First-principles data

compound	space group	system	method	result
W-substituted Hf0.5Zr0.5O2 in the non-polar orthorhombic Pbcn structure with 6.25% dopant and 3.12% compensating vacancies, both on the cation sublattice	-	stress-free, one quasi-random Zr15Hf14W2O64 cell	r2SCAN+rVV10	Q_Bader(W), mean 3.17 e; Q_Bader(Hf), mean 2.73 e; Q_Bader(Zr), mean 2.70 e; Q_Bader(O), mean -1.33 e
Pbca-phase HfO2:W (W on 12.5% of cation sites) with compensating cation vacancies on 6.25% of cation sites	-	stress-free, one quasi-random Hf26W4O64 cell	r2SCAN+rVV10	Q_Bader(W), mean 3.10 e; Q_Bader(Hf), mean 2.73 e; Q_Bader(O), mean -1.30 e
WSi2	I4/mmm	-	r²SCAN	mean net Bader charge per W atom 0.09 e; mean net Bader charge per Si atom -0.04 e
random bcc W0.75Mo0.25 alloy	-	-	r²SCAN	⟨q_Bader(W)⟩ -0.04 e; ⟨q_Bader(Mo)⟩ 0.13 e